DFT results

Task: estimate the r²SCAN+rVV10 result for Ti₅Ni₄Pt [P4/mmm].
Answer: enthalpy of formation -0.45 eV/atom

Task: estimate the vdW-DF3-opt1 result for MgCd₃S₃Te [P3m1] (remark: doubtful: it includes the strain energy of another functional's geometry).
Answer: enthalpy of formation -0.78 eV/atom

Task: estimate the PET-OMAD-S (machine-learned potential) result for ZnInPTe [R3m].
Answer: enthalpy of formation -0.30 eV/atom

Q: What does vdW-DF3-opt1 give for ScRh₄Ga₃ [R3̄m]?
A: The enthalpy of formation is -0.85 eV/atom.

Q: What does DFT-HSE06 give for sodium tetrathiophosphate [Pmn2₁]?
A: The enthalpy of formation is -0.94 eV/atom.

Task: estimate the DFT-r2SCAN result for ZrTiV₃Ni [R3m].
Answer: enthalpy of formation -0.12 eV/atom

Task: estimate the PET-OMat-S (machine-learned potential) result for MnCu₄Sn [R3m].
Answer: enthalpy of formation 0.05 eV/atom

Q: What does MACE-MPA-0 (machine-learned potential) give for Ni₅CuIn₄ [P4/mmm]?
A: The enthalpy of formation is -0.07 eV/atom.

Task: estimate the vdW-DF-cx result for LaRuSbO₆ [P312].
Answer: enthalpy of formation -2.03 eV/atom

Q: What does DFT-HSE06 give for Mg4LaZn [Pmma] (remark: doubtful: it includes the strain energy of another functional's geometry)?
A: The enthalpy of formation is -0.16 eV/atom.

Task: estimate the LAK result for Ga₅Al₂P₃Sb₄ [R3m] (remark: doubtful: it includes the strain energy of another functional's geometry).
Answer: enthalpy of formation -0.33 eV/atom

Q: What does DFT-HSE06 give for Ba5SrLa2Sn8 [I4/mmm]?
A: The enthalpy of formation is -0.66 eV/atom.